At the PBEsol level, rhombohedral Ca3 Pt6 Sr1 Zn2 (space group R3m, #160) shows an enthalpy of formation of -0.86 eV/atom.
At the PET-MAD-S 1.6 (machine-learned potential) level, tetragonal Cu4 In2 La1 (space group I4/mmm, #139) shows an enthalpy of formation of -0.22 eV/atom.